{"compound": "amorphous InGaZnO₄ bearing 6.9 OH groups per square nanometer", "system": "surface O atom (bonded to Ga and In, and to Ta of the adsorbate; 0.4 Å below the adsorbate-free surface's top heavy atom) beside the adsorbed product of the step O-Ta(NMe2)4* + H2O → O-Ta(NMe2)3(OH)* + HNMe2 (earlier: Ta(NMe2)5 binds at O-H and loses NMe2 as HNMe2), at a coverage of 0.86/nm²", "method": "r²SCAN+rVV10", "remark": "one small patch, and a learned potential made the glass; the surface is metastable, as it has a lower form; the product may have lower forms", "oxygen–gallium bond length [Å]": 1.96, "oxygen–indium bond length [Å]": 2.11, "O–Ta bond length to the adsorbate [Å]": 2.04}